Computed values

crystal & space group & method & remark & electron effective mass [m_e] \\
\hline
CdScCsBr$_{6}$ & No. 149 & r²SCAN & doubtful & 1.51 \\
ZrTlCsBr$_{6}$ & No. 146 & r2SCAN+rVV10 & doubtful & 1.58 \\
PbSn$_{2}$Ge$_{3}$Te$_{6}$ & No. 1 & r²SCAN & doubtful & 0.21 \\
InScRb$_{2}$Br$_{6}$ & No. 148 & GGA-PBEsol & doubtful & 0.99 \\
I$_{8}$BrCl$_{3}$ & No. 1 & rVV10 & - & 0.78 \\
Zn$_{2}$CaSrCl$_{8}$ & No. 82 & r2SCAN+D3(BJ)-ATM & - & 0.43 \\
SnGe2SiTe8 & P-4 & r²SCAN & doubtful: it relaxed to a cell whose proportions differ from the given one's by over 8% & 0.55 \\
CdMg$_{5}$TeS$_{2}$Se$_{3}$ & No. 25 & r²SCAN & - & 0.30 \\